When Tc2ReTi (P4/mmm) is calculated with DFT-PBE, the calculated band-gap energy is 0.0 eV.